ωB97M-V//ωB97X-D3(BJ) run on prereaction complex for gas-phase formation of Ta(CH₃O)₃I₂ and HI from Ta(CH₃O)₂I₃ and CH₃OH by protonolysis, multiplicity = 1 (remark: not checked against measurements) finished: enthalpy relative to the separated reactants at 298 K = -81.9 kJ mol⁻¹
LAK on r²SCAN geometries run on amorphous In-Zn mixed oxide with a molar In-to-Zn ratio of 1:5, Zn atom (bonded to 4 O; 3.86 Å from the defect) at an O vacancy holding one H (charge +1; as H on metal; the missing O was bonded to 4 Zn; nearest metals Zn at 1.9 Å, Zn at 1.9 Å, Zn at 2.1 Å, Zn at 2.6 Å and Zn at 3.2 Å) (remark: such values missed their lab check; a learned potential made the glass) finished: ⁶⁷Zn quadrupolar coupling constant C_Q = -24.9 MHz
r2SCAN run on cubic AlOs (Pm3̄m), Al vacancy diffusion, self-diffusion (remark: not checked against measurements; activation energies built on it missed their lab check) finished: barrier to long-range 3D migration = 3.96 eV
r2SCAN run on amorphous indium gallium zinc oxide with an atomic ratio of In:Ga:Zn = 2:3:1, O atom (bonded to 4 In; 3.68 Å from the defect) at interstitial H (charge -1; as a hydroxyl; nearest metals In at 2.3 Å, Ga at 2.5 Å, Ga at 2.6 Å, Ga at 2.7 Å and Zn at 3.0 Å) (remark: such values missed their lab check; a learned potential made the glass; metals trap two of the electrons, and in HSE06 such forms are almost never as stable as charge +1; includes a lasting rearrangement of the glass) finished: nuclear quadrupole coupling constant C_Q of ¹⁷O = -1.85 MHz, EFG tensor asymmetry = 0.66
HSE06 run on Se on Si's site near the interface of pseudomorphic Si0.75Ge0.25 on Si(001), 2.1 Å into the Si0.75Ge0.25 from interface 1, at a site bonded to 4 Si (remark: one site in one model; this method missed its lab check) finished: vertical charge transition level above the Si₀.₇₅Ge₀.₂₅ VBM (charge +1 → 0) = 0.67 eV, ionic relaxation energy in charge state 0 after a vertical transition from charge state +1 = 0.02 eV, vertical charge transition level above the Si₀.₇₅Ge₀.₂₅ VBM (charge 0 → +1) = 0.63 eV, ionic relaxation energy in charge state +1 after a vertical transition from charge state 0 = 0.02 eV, ΔQ between the relaxed geometries of charge states +1 and 0 = 0.5 amu^½ Å
r2SCAN run on monoclinic IGZO (InGaZnO₄) (P2/m), In-site vacancy adjacent to a H interstitial defect (V_In–Hᵢ), with an ordered cation distribution, In sublattice site surrounded by 6 O at 2.19 Å on average, net spin moment 1 μB when the charge is -1 and 0 μB when it is -2 (remark: such values missed their lab check) finished: effective mode energy in charge state -1, one-dimensional -1/-2 configuration coordinate = 23 meV, E_rel (q = -2, from the q = -1 geometry) = 0.55 eV, electron–phonon coupling strength (Huang–Rhys factor) in charge state -2, from the geometry of charge state -1 = 13, effective mode energy in charge state -2, one-dimensional -1/-2 configuration coordinate = 32 meV, full width at half maximum of the emission band at 0 K for electron capture at charge -1 = 0.42 eV
harmonic transition-state theory on optB88-vdW//rev-vdW-DF2 run on Ti(CH₃)₂* dissociation to Ti(CH₃)* and CH₃* on the silicon-terminated (021) surface of C49-phase TiSi₂ (a < c < b setting) (remark: the same calculation in rev-vdW-DF2 missed its lab check on barriers; a bond is so stretched that an adsorbate may be little more than its pieces) finished: base-10 logarithm of the forward reaction rate constant in s⁻¹ at 200 °C = 12.5, base-10 logarithm of the forward reaction rate constant in s⁻¹ at 300 °C = 12.5, base-10 logarithm of the forward reaction rate constant in s⁻¹ at 400 °C = 12.5
B3LYP-D4/C-PCM with no outer waters run on [Hf(C₃H₄O₃)(H₂O)₆]²⁺(aq), dodecahedral, singlet, ligand bound by 1 alcohol O and 1 carboxyl O; ligand, in any protonation state: L-lactate finished: length of the O–H bond to the most positive H atom = 0.972 Å, zero-point vibrational energy = 582.9 kJ mol⁻¹, number of atoms directly bonded to the hafnium atom = 8